Computed values

Calculations on tetragonal ZrO$_{2}$:Ti (P42/nmc, Ti at 6.25% of cations) (in-plane lattice fixed to the polar phase's (111) plane at +2% biaxial strain, most stable orientation of this phase, one Zr$_{30}$Ti$_{2}$O$_{64}$ special quasirandom structure) with HSE06 on r²SCAN+rVV10 geometries (remark: not checked against measurements) yield a highest filled level relative to the polar Pca21 film's (aligned at the anions) of -0.14 eV and a lowest empty level relative to the polar Pca21 film's (aligned at the anions) of 0.28 eV.